{"formula": "Ir3In3Si4", "sg": "Im-3m", "xc": "PBE", "total magnetic moment per atom [Bohr magnetons per atom]": 0.00}
{"formula": "F3H3O3Y2", "sg": "P-6, no. 174", "xc": "r2SCAN+rVV10", "total magnetic moment per atom [Bohr magnetons per atom]": 0.00}
{"formula": "B2Be2O5", "sg": "C2/c, no. 15", "xc": "PBE", "total magnetic moment per atom [Bohr magnetons per atom]": 0.00}
{"formula": "N2ScZr", "sg": "P4/mmm, no. 123", "xc": "r2SCAN", "total magnetic moment per atom [Bohr magnetons per atom]": 0.00}
{"formula": "anatase titanium dioxide", "sg": "I41/amd, no. 141", "xc": "r2SCAN+U", "total magnetic moment per atom [Bohr magnetons per atom]": 0.00}
{"formula": "KHCO2", "sg": "Cmcm", "xc": "r2SCAN", "total magnetic moment per atom [Bohr magnetons per atom]": 0.00}
{"formula": "FeS3Th", "sg": "Cmcm, no. 63", "xc": "r2SCAN+rVV10", "total magnetic moment per atom [Bohr magnetons per atom]": 0.00}
{"formula": "BaLi2Se4Si", "sg": "I-42m, no. 121", "xc": "r2SCAN+rVV10", "total magnetic moment per atom [Bohr magnetons per atom]": 0.00}